Computed values

| crystal | symmetry | functional | result |
|---|---|---|---|
| Al1 Ni4 Sc2 Si3 | P$\bar{4}$m2 | PET-OMat-S (machine-learned potential) | G$_{Hill}$ 51.59 GPa; Hill-averaged Young's modulus 137.7 GPa; stiffness matrix element C11 190.4 GPa; stiffness matrix element C12 91.70 GPa; stiffness matrix element C13 124.2 GPa; stiffness matrix element C33 196.6 GPa |
| F4 K1 Sb1 | C2 | r²SCAN | G$_{Hill}$ 9.39 GPa; Hill-averaged Young's modulus 24.43 GPa; polycrystalline Poisson's ratio ν (Hill average) 0.301; polycrystalline longitudinal sound velocity 2.986 km s⁻¹; aggregate shear-wave velocity V$_{S}$ 1.593 km s⁻¹ |
| Ag2 Cu4 Ni1 | R3m | PET-OMat-S (machine-learned potential) | G$_{Hill}$ 39.30 GPa; Hill-averaged Young's modulus 106.9 GPa; stiffness matrix element C11 200.7 GPa; stiffness matrix element C12 104.0 GPa; stiffness matrix element C13 83.27 GPa; stiffness matrix element C33 203.9 GPa |
| Cu1 Pd4 Se1 | C2/m | MACE-MPA-0 (machine-learned potential) | G$_{Hill}$ 29.07 GPa; Hill-averaged Young's modulus 80.93 GPa; polycrystalline Poisson's ratio ν (Hill average) 0.392; polycrystalline longitudinal sound velocity 3.994 km s⁻¹; aggregate shear-wave velocity V$_{S}$ 1.683 km s⁻¹; Debye temperature from elastic constants 228.1 K |